Mg3CdTe4 (P-43m), Ca on Mg's site, an ordered alloy; DD-RSH-CAM; shortest Ca–Te bond length, q = +2 2.93 Å; magnitude of the Ca displacement from its lattice site for defect charge +2 0.80 Å; shortest Ca–Te bond length, q = 0 3.02 Å; magnitude of the Ca displacement from its lattice site for defect charge 0 0.02 Å